- the reaction Ru(chd)(CO)3* → Ru(CO)3* + chd* on Ru(10-15) precovered with 5.9 O per nm², 1.69 nm² cell, chd: 1,3-cyclohexadiene: harmonic transition-state theory on r2SCAN+rVV10//rev-vdW-DF2 (remark: the same calculation in rev-vdW-DF2 missed its lab check on clean surfaces' barriers; a ligand is bound by another atom than usual; the layer rearranges into a higher form than its reference, and a lower one may exist; an adsorbed state may be short-lived; the barrier may be far too high, as the path may not begin at the reactant's lowest pose; the search may have missed a lower arrangement of the layer; DFT didn't follow the whole path; may be too fast, as any rise to the separated fragments isn't counted) log10 kf(200 °C) in s⁻¹ -2.8, log10 kf(300 °C) in s⁻¹ 0.2, log10 kf(400 °C) in s⁻¹ 2.4
- cyclo[C(CH₃)CH(O)CHCHCH](ads) → MeCp(ads) + O(ads) on Ir(100): harmonic transition-state theory on rev-vdW-DF2 (remark: this method missed its lab check on barriers) log10 kf(200 °C) in s⁻¹ 7.4, log10 kf(300 °C) in s⁻¹ 8.4, log10 kf(400 °C) in s⁻¹ 9.1, log10 of the backward rate constant in site⁻¹ s⁻¹ at 300 °C and unit coverages 0.4